TiCrC2 (R-3m), +0.8% biaxial strain in the (11-20) plane by PBEsol → lattice constant a 2.943 Å, lattice parameter c 14.54 Å, calculated density 5.694 g cm⁻³, mean nearest-neighbor separation 2.060 Å, d_min(C–first shell) 2.041 Å, distance from carbon to the furthest atom in its first coordination sphere 2.129 Å
AlN (Fm-3m, #225) by GW (G0W0 from PBE) → theoretical energy band gap 6.24 eV; vs expt.: AlN (hexagonal, P63mc): band gap 5.9 eV (293 K)